gas-phase oxidative addition NbCp(CO)3 + H2O → NbHCp(OH)(CO)3 / ωB97X-D3(BJ) / Hirshfeld charge on the Nb in the product: 0.41 e